Formula & Method & Reactant Hf-N distance to the leaving group [Å] & Total Wiberg-Mayer bond index to the leaving ligand & Relaxed force constant of the dissociating bond [N/m] & net charge on the dissociating ligand in the undissociated reactant from Bader analysis [e] & non-ZPE-corrected dissociation energy to fragments in their unrelaxed geometries [kJ/mol] \\
\hline
gas-phase reaction Hf(NHtBu)(OMe)3 → Hf(OMe)3 + NHtBu & PBE0-D3(BJ) & 2.037 & 0.97 & 303 & -0.61 & 426 \\